Calculated properties

Al1 Au1 Y2 [#38] by r²SCAN => colour CIELAB (L*) 79, colour CIELAB (a*) -5, colour CIELAB (b*) 15, colour CIELAB (C*) 16
Ba1 Ga1 Si1 Sr1 [#38] by r²SCAN => colour CIELAB (L*) 71, colour CIELAB (a*) -3, colour CIELAB (b*) 2, colour CIELAB (C*) 4
Nb1 W2 [#164] by r²SCAN => colour CIELAB (L*) 79, colour CIELAB (a*) 2, colour CIELAB (b*) 3, colour CIELAB (C*) 3
Sc8 Te1 [#189] by r²SCAN => colour CIELAB (L*) 79, colour CIELAB (a*) -3, colour CIELAB (b*) 5, colour CIELAB (C*) 6
ordered Ta0.5Nb0.5Zn [#123] by r²SCAN => colour CIELAB (L*) 74, colour CIELAB (a*) 3, colour CIELAB (b*) -5, colour CIELAB (C*) 6
Ge1 Mg2 Ni1 [#194] by r²SCAN => colour CIELAB (L*) 77, colour CIELAB (a*) 2, colour CIELAB (b*) 0.00, colour CIELAB (C*) 2
SrCa2Zn2Si2 [R-3m] by r2SCAN+rVV10 => colour CIELAB (L*) 75, colour CIELAB (a*) -2, colour CIELAB (b*) 3, colour CIELAB (C*) 4
NdNi2Ge2 [I4/mmm] by r²SCAN => colour CIELAB (L*) 68, colour CIELAB (a*) 0.00, colour CIELAB (b*) -3, colour CIELAB (C*) 3
C15 ScAl2 [Fd-3m] by r²SCAN => colour CIELAB (L*) 84, colour CIELAB (a*) -2, colour CIELAB (b*) 8, colour CIELAB (C*) 8
HfRh2Al5 [I4/mmm] by r²SCAN => colour CIELAB (L*) 76, colour CIELAB (a*) 3, colour CIELAB (b*) -2, colour CIELAB (C*) 4
Sc2RhGe3 [Cm] by r²SCAN => colour CIELAB (L*) 79, colour CIELAB (a*) 0.00, colour CIELAB (b*) 1, colour CIELAB (C*) 1
ordered Hf0.25Zr0.75Al2 [#156] by r²SCAN => colour CIELAB (L*) 79, colour CIELAB (a*) -1, colour CIELAB (b*) 0.00, colour CIELAB (C*) 1
Al8 Ga1 Zn2 [#12] by r²SCAN => colour CIELAB (L*) 95, colour CIELAB (a*) -1, colour CIELAB (b*) -1, colour CIELAB (C*) 2
Sr2Rh4AgSn3 [P-4m2] by r²SCAN => colour CIELAB (L*) 78, colour CIELAB (a*) 0.00, colour CIELAB (b*) 3, colour CIELAB (C*) 3
SrZn3Ge2 [C2/m] by r²SCAN => colour CIELAB (L*) 79, colour CIELAB (a*) 0.00, colour CIELAB (b*) -2, colour CIELAB (C*) 2
V1 W1 Zr1 [#74] by r²SCAN => colour CIELAB (L*) 83, colour CIELAB (a*) -2, colour CIELAB (b*) 2, colour CIELAB (C*) 3
Mg3Rh3Zn [Cmmm] by r²SCAN => colour CIELAB (L*) 77, colour CIELAB (a*) 2, colour CIELAB (b*) 3, colour CIELAB (C*) 3
SrBi2As2 [R-3m] by r2SCAN+rVV10 => colour CIELAB (L*) 74, colour CIELAB (a*) -5, colour CIELAB (b*) -1, colour CIELAB (C*) 5
H1 Np1 P1 Pt1 [#156] by r²SCAN => colour CIELAB (L*) 68, colour CIELAB (a*) 4, colour CIELAB (b*) -1, colour CIELAB (C*) 4
Hf4 Mg1 Ru5 [#123] by r²SCAN => colour CIELAB (L*) 74, colour CIELAB (a*) 4, colour CIELAB (b*) 0.00, colour CIELAB (C*) 4
B3 Ca5 N6 [#229] by r²SCAN => colour CIELAB (L*) 36, colour CIELAB (a*) 4, colour CIELAB (b*) -7, colour CIELAB (C*) 8
CaZn2BiSb [P3m1] by r2SCAN+rVV10 => colour CIELAB (L*) 74, colour CIELAB (a*) -1, colour CIELAB (b*) -5, colour CIELAB (C*) 5
Au1 Pb1 Sm1 [#194] by r²SCAN => colour CIELAB (L*) 76, colour CIELAB (a*) 1, colour CIELAB (b*) 0.00, colour CIELAB (C*) 1
Sc4 Se3 Sn1 [#139] by r²SCAN => colour CIELAB (L*) 68, colour CIELAB (a*) 0.00, colour CIELAB (b*) 1, colour CIELAB (C*) 1
Au1 La1 Pt1 Sr1 [#38] by r²SCAN => colour CIELAB (L*) 67, colour CIELAB (a*) -2, colour CIELAB (b*) -9, colour CIELAB (C*) 9
Bi4 Pt3 Rh1 Sr2 [#115] by r2SCAN+rVV10 => colour CIELAB (L*) 73, colour CIELAB (a*) 3, colour CIELAB (b*) 8, colour CIELAB (C*) 9
Hf1 Ir1 Pt1 Sc1 [#216] by r²SCAN => colour CIELAB (L*) 72, colour CIELAB (a*) 22, colour CIELAB (b*) 26, colour CIELAB (C*) 34
As1 Se5 Y5 [#12] by r2SCAN+rVV10 => colour CIELAB (L*) 45, colour CIELAB (a*) -8, colour CIELAB (b*) -13, colour CIELAB (C*) 16
Ac1 Li1 Pt2 Sn2 [#164] by r²SCAN => colour CIELAB (L*) 74, colour CIELAB (a*) 11, colour CIELAB (b*) 11, colour CIELAB (C*) 15
Ag1 Ca2 Co1 N1 [#123] by r²SCAN => colour CIELAB (L*) 72, colour CIELAB (a*) 2, colour CIELAB (b*) 0.00, colour CIELAB (C*) 2
Ir6 Rh1 W5 [#71] by r²SCAN => colour CIELAB (L*) 83, colour CIELAB (a*) -1, colour CIELAB (b*) 2, colour CIELAB (C*) 2
Cu2 Pd1 S4 Sn1 [#121] by r²SCAN => colour CIELAB (L*) 53, colour CIELAB (a*) 10, colour CIELAB (b*) 1, colour CIELAB (C*) 10